First-principles data

VNbAsP (Imm2), (100) surface, 8.3 Å film
functional: GGA-PBE
surface energy σ: 2.34 J/m²

InZnNiLu (F-43m), (110) surface, 9.1 Å film
functional: GGA-PBE
remark: doubtful: it includes the strain energy of another functional's geometry
surface energy σ: 0.97 J/m²

PdPtGeSi (Pmn21), (100) surface, 5.4 Å film
functional: GGA-PBE
surface energy σ: 1.19 J/m²

rock-salt TaC (Fm-3m), (001) surface, 4.5 Å film
functional: PET-OMat-S (machine-learned potential)
surface energy σ: 1.42 J/m²
observed: TaC (phase not stated): mean surface energy = 1.29 J/m² (1373 K)

Al2CuCo (Cmme), (110) surface, 6.4 Å film
functional: MACE-MPA-0 (machine-learned potential)
surface energy σ: 1.43 J/m²

Al5PAs3Sb (Imm2), (010) surface, 4.1 Å film
functional: PBE+D3(BJ)
remark: doubtful: it includes the strain energy of another functional's geometry
surface energy σ: 0.78 J/m²

W2B (ditungsten boride) (I4/mcm), (101) surface, 9.0 Å film
functional: r²SCAN
surface energy σ: 3.51 J/m²

Ta3CN2 (Amm2), (010) surface, 9.2 Å film
functional: GGA-PBE
surface energy σ: 3.06 J/m²

AgCo3 (Pmmn), (100) surface, 6.2 Å film
functional: PET-OMat-S (machine-learned potential)
surface energy σ: 1.55 J/m²

Al3Ni2Co (P-3m1), (10-10) surface, 17.5 Å film
functional: rev-vdW-DF2
remark: doubtful: it includes the strain energy of another functional's geometry
surface energy σ: 2.20 J/m²

Sc3InN4 (R-3m), (11-20) surface, 6.4 Å film
functional: GGA-PBE
remark: doubtful: it includes the strain energy of another functional's geometry
surface energy σ: 2.24 J/m²

AlAs (aluminum arsenide), (110) surface, 4.0 Å film
functional: GGA-PBEsol
surface energy σ: 0.67 J/m²